Computed values

With LAK on r2SCAN geometries, we obtain for a Zn atom (bonded to 4 O at 1.90 to 2.17 Å) in reduced-density amorphous InGaZnO4 (ρ = 4.75 g cm⁻³) (defect-free quenched configuration #8) (remark: such values missed their lab check; a learned potential made the glass) a nuclear quadrupole coupling constant C_Q of ⁶⁷Zn of 34.9 MHz.